| Formula | Symmetry | Case | Theory | Computed E_gap [eV] |
|---|---|---|---|---|
| MgZn₅S₅Se | #156 | on the lattice of CdZn5S5Se | HSE06 hybrid DFT | 2.73 |